HSE06 gives ordered Na0.5Li0.5Cl0.75Br0.25 in P4/mmm (remark: doubtful: it includes the strain energy of another functional's geometry) a ΔH_mix relative to Li4Cl3Br (Pm-3m) and Na4Cl3Br (Pm-3m) of 28.56 meV per atom.